Calculated properties

formula; space group; system; functional; atomic volume [Å³/atom]
inverse spinel MgGa2O4; Imma; -0.8% uniaxial strain along [010]; r²SCAN; 10.1